Calculated properties

Compound; Space group; Functional; Result
Mn2IrBe3; P63/mmc; r2SCAN meta-GGA; magnetic moment 0.0 μB per atom
SF4; Fdd2; r²SCAN+D4; calculated least direct gap 5.29 eV